Computed values

Crystal  Case  Theory  Remark  Harmonic vibrational wavenumber ν̃ [cm-1]
α-cristobalite SiO2(101) with 4.9 single silanols per nm²  band of the Hf-O stretch of OH bonded to Hf (mixed with the bend of OH bonded to Hf; the higher in wavenumber of 2 such; one mode per cell) at the reacting site before the step Hf-O-H* + HfCl4 → Hf-O-HfCl3* + HCl (earlier: HfCl4 binds at O-H and loses Cl as HCl, then H2O replaces the grafted group's Cl with OH, releasing HCl (three times)), 1.6 nm² cell  PBEsol  such values missed their lab check in r2SCAN+rVV10; less sure, as it couples to atoms that were held  618